DFT results

## slab model of the tetragonal ZrO<sub>2</sub> (101) surface (P42/nmc, free-standing, 6 cation layers), indices referred to a 3.6 × 3.6 × 5.2 Å cell, clean surfaces, 2 Sc substituting for Zr and 1 O vacancy per 45 Å² surface cell, dopants in the top cation layer
r2SCAN on r2SCAN+rVV10 geometries results
remark: not checked against measurements
solution energy (taking up bixbyite Sc2O3 and giving off monoclinic ZrO2): -0.026 eV per Sc
change on doping in the vacuum-level step (face near the dopants minus far face): -0.20 eV